Simulation summary

At the ωB97M-V//PBE0-D3(BJ) level, the gas-phase reaction MoO2I2 → MoO2I + I shows a DH_298 (bond dissociation enthalpy) of 255.1 kJ mol⁻¹, a reaction Gibbs energy, Δ_rG, at T = 298 K and p = 1 bar of 211 kJ mol⁻¹, a reaction Gibbs energy, Δ_rG, at T = 500 K and p = 1 bar of 181 kJ mol⁻¹ and a reaction Gibbs energy, Δ_rG, at T = 700 K and p = 1 bar of 151 kJ mol⁻¹.

According to r2SCAN-D4//PBE0-D3(BJ), the gas-phase reaction V(NtBu)(NMe2)3 → V(NtBu)(NMe2)2 + NMe2 (remark: not checked against measurements) has a DH_298 (bond dissociation enthalpy) of 286.8 kJ mol⁻¹.